{"compound": "copper", "space_group": "Fm3̄m", "system": "B atom adsorption on the (111) surface, ideal (332) stepped surface, 11.7 Å terraces, B step close-packed with a triangular microfacet, B in the middle of the terrace, fcc hollow, bound to 3 terrace Cu, one B every 7.6 Å along the step", "method": "DFT-PBEsol", "remark": "not checked against measurements", "ΔE vs. lowest-energy terrace site [eV]": 0.01}
{"compound": "a-Nb₂O₅", "system": "one Kr atom, site of lowest insertion energy in one supercell, nearest atom of the unperturbed glass 2.72 Å from its center, tightest contact Kr–O 2.92 Å", "method": "rev-vdW-DF2 on r2SCAN+rVV10 geometries", "remark": "not checked against measurements; a learned potential made the glass", "ΔE_sol (free gas → dissolved state, negative if exothermic) [eV]": 0.45}
{"compound": "α-cristobalite SiO₂(101) slab with 4.9 single Si–OH groups per square nanometer of surface", "system": "reaction O-Y(C5H5)2* + H2O → O-Y(C5H5)(OH)* + CpH (co-reactant's ligand exchange; following O-H* + YCp3 → O-Y(C5H5)2* + CpH; the grafted Y is bonded to one O and one OH of the surface), simulation cell of area 1.63 nm²", "method": "RPBE//r2SCAN+rVV10", "remark": "r2SCAN+rVV10 missed its lab check on barriers", "barrier height ΔE‡ referenced to the adsorbed reactant state [eV]": 0.97, "transition state energy E_TS referenced to the non-interacting reactants [eV]": 0.22, "E(TS) − E(adsorbed products) [eV]": 0.30}
{"compound": "galena (lead sulfide)", "system": "ruthenium-for-lead substitution", "method": "r2SCAN+rVV10", "remark": "the spin is unsure", "no. of unpaired e⁻ (charge +3)": 3, "no. of unpaired e⁻ (charge +2)": 2, "no. of unpaired e⁻ (charge +1)": 1, "no. of unpaired e⁻ (charge 0)": 0.0, "Ru local moment for q = +3 (PAW sphere) [μ_B]": 1.43, "Ru local moment for q = +2 (PAW sphere) [μ_B]": 1.13}
{"compound": "clean NiAl(110)", "system": "Cl atom (bonded to W) of intact adsorbed WOCl4, adsorbed at an areal density of 1.08/nm²", "method": "r2SCAN on r2SCAN+rVV10 geometries", "remark": "partly dissociated, with a bond stretched by over 18%; a charge-transfer final state, so the main line may lie higher", "Bader charge of Cl with the core hole (hole charge included) [e]": 0.03, "screening electrons gained by the adsorbate with the core hole (Bader count, which overstates charge transfer)": 0.86}
{"compound": "fluorinated bixbyite Y₂O₃(111) at a bridging F coverage of 3.1 nm⁻²", "system": "surface Y atom (bonded to 5 O, and to 2 O of the adsorbate; 1.4 Å below the adsorbate-free surface's top heavy atom) beside reacted hexafluoroacetylacetone (enol) (split into C5HF6O2 (on Y) and H (on O)), adsorbed at an areal density of 0.52/nm²", "method": "r2SCAN on r2SCAN+rVV10 geometries", "remark": "other products may be lower", "initial-state Bader charge of Y (no core hole) [e]": 2.24, "Bader charge of Y with the core hole (hole charge included) [e]": 2.57}
{"compound": "zircon-type hafnium silicate", "system": "silicon–fluorine complex (Si_Hf–F_O), charge 0, C1 symmetry, local vibrational mode: the only one, mainly a stretch of Si-F, in a phonon gap", "method": "DFT-r2SCAN", "remark": "its lab check passed, but had no case like this", "vibrational frequency in the harmonic approximation [1/cm]": 815, "harmonic vibrational frequency with silicon-30 substituted for silicon-28 at a site 1.62 Å from the defect's fluorine atom [1/cm]": 805}
{"compound": "clean monoclinic ZrO₂(1̄11) slab", "system": "O atom (bonded to H and C, and to Zr of the surface; donating an H bond to O) of intact adsorbed EtCOOH, adsorbed at an areal density of 0.75/nm²", "method": "PBEsol ΔSCF on r2SCAN+rVV10 geometries", "remark": "not checked against measurements; at best metastable, as a reacted form is lower; a bond of the surface opens", "core-level O 1s binding-energy shift (relative to O bonded to H and C in gaseous EtCOOH) [eV]": -2.39}
{"compound": "monoclinic hafnium oxide", "space_group": "P2₁/c", "system": "oxygen–titanium complex (Oᵢ–Ti_Hf), charge +1, C1 symmetry, local vibrational mode: the only one, mainly a stretch of O-O", "method": "RPBE at r2SCAN's lattice", "remark": "its lab check passed, but had no case like this", "vibrational frequency in the harmonic approximation [1/cm]": 912}
{"compound": "reaction Rh(CH2CHCHCH2)(Cp)* + O* → Rh(CH2CHCHCH2)* + cyclo[CH(O)CHCHCHCH]* on Rh(211) precovered with 7.9 O per nm²", "system": "A = 1.78 nm²", "method": "RPBE//rev-vdW-DF2", "remark": "the surface itself rearranges; the layer rearranges into a higher form than its reference, and a lower one may exist; the clean surface's value is doubtful; only an estimate, as no saddle converged; the clean surface's cell may differ in width", "change in apparent activation energy relative to the clean surface, both measured from the gas phase [eV]": 4.11}
{"compound": "single Hf impurity on a subsurface Ni site 4.0 Å deep in ferromagnetic Ni(111)", "method": "BEEF-vdW on rescaled rev-vdW-DF2 geometries", "remark": "the same calculation in rev-vdW-DF2 missed its lab check on pure metals", "substitution energy ΔE_sub (Hf source: solid Hf, Ni sink: bulk ferromagnetic Ni) [eV]": -1.15}
{"compound": "amorphous In-Zn-O with In:Zn = 1:2", "system": "Zn atom (bonded to 4 O at 1.95 to 2.03 Å) (the lower in coupling of 2 such), non-defective cell, melt-quench realization 6", "method": "DFT-r2SCAN", "remark": "such values missed their lab check; a learned potential made the glass; the sign means little, as η is near 1", "nuclear quadrupole coupling constant C_Q of ⁶⁷Zn [MHz]": -14.8, "asymmetry parameter η of the electric field gradient tensor": 0.92}